First-principles data

Calculations on Ba replacing Hf complexed with interstitial F in m-HfO$_{2}$ with hybrid DFT (HSE06) (remark: Ba_Hf–F_i can rearrange into a lower defect; the host may rearrange around Ba_Hf(0); the host may rearrange around F_i(0); F_i can rearrange into a lower defect) yield an association energy (positive = bound) for (Ba$_{\mathrm{Hf}}$–F$_{\mathrm{i}}$)$^{0}$ formed from Ba$_{\mathrm{Hf}}^{0}$ + F$_{\mathrm{i}}^{0}$ of 1.49 eV.
With hybrid DFT (HSE06), we obtain for C on Si's site next to a vacancy of O in alpha-quartz SiO2 in P3221 (remark: C_Si–v_O(+2) may not be converged) an association energy (positive = bound) for Fermi energy at the valence band edge of 2.45 eV.
Calculations on Be replacing Ga complexed with a Ga-site vacancy in beta-Ga$_{2}$O$_{3}$ in No. 12 with hybrid DFT (HSE06) (remark: Be_Ga–v_Ga(0) can rearrange into a lower defect; Be_Ga–v_Ga can rearrange into a lower defect; v_Ga can rearrange into a lower defect) yield an association energy (positive = bound) for neutral defects of 0.72 eV.
Calculations on Al replacing Hf complexed with Y replacing Zr in monoclinic ordered Hf$_{0.5}$Zr$_{0.5}$O$_{2}$ in No. 7 (atomically ordered alloy) with hybrid DFT (HSE06) (remark: the host may rearrange around Al_Hf–Y_Zr(0)) yield an association energy (positive = bound) for neutral defects of 1.33 eV.
Calculations on Ca replacing Al complexed with La replacing Al in alpha-Al$_{2}$O$_{3}$ in No. 167 with PBE0 yield an association energy (positive = bound) for (Ca$_{\mathrm{Al}}$–La$_{\mathrm{Al}}$)$^{2+}$ formed from Ca$_{\mathrm{Al}}^{+}$ + La$_{\mathrm{Al}}^{+}$ of 0.42 eV, an association energy (positive = bound) for (Ca$_{\mathrm{Al}}$–La$_{\mathrm{Al}}$)$^{0}$ formed from Ca$_{\mathrm{Al}}^{0}$ + La$_{\mathrm{Al}}^{0}$ of 0.73 eV and an association energy (positive = bound) for (Ca$_{\mathrm{Al}}$–La$_{\mathrm{Al}}$)$^{-}$ formed from Ca$_{\mathrm{Al}}^{-}$ + La$_{\mathrm{Al}}^{0}$ of 0.19 eV.
Calculations on a vacancy of Si next to interstitial H in 3C-SiC in F-43m with hybrid DFT (HSE06) (remark: v_Si–H_i(+1) can rearrange into a lower defect; v_Si–H_i can rearrange into a lower defect; v_Si(+1) can rearrange into a lower defect; v_Si can rearrange into a lower defect) yield an association energy (positive = bound) for Fermi energy at the valence band edge of 2.56 eV.
Calculations on Si replacing Zr complexed with Si replacing Zr in monoclinic ZrO$_{2}$ in No. 14 with hybrid DFT (HSE06) yield an association energy (positive = bound) for (Si$_{\mathrm{Zr}}$–Si$_{\mathrm{Zr}}$)$^{+}$ formed from Si$_{\mathrm{Zr}}^{0}$ + Si$_{\mathrm{Zr}}^{+}$ of 0.93 eV and an association energy (positive = bound) for (Si$_{\mathrm{Zr}}$–Si$_{\mathrm{Zr}}$)$^{0}$ formed from Si$_{\mathrm{Zr}}^{0}$ + Si$_{\mathrm{Zr}}^{0}$ of 0.77 eV.
With hybrid DFT (HSE06), we obtain for Cd replacing Ga complexed with Zn replacing Ga in hexagonal GaN an association energy (positive = bound) for Fermi energy at the valence band edge of 0.30 eV, an association energy (positive = bound) for Fermi energy at mid-gap of -0.50 eV, an association energy (positive = bound) for Fermi energy at the conduction band edge of -0.50 eV and an association energy (positive = bound) for neutral defects of 0.30 eV.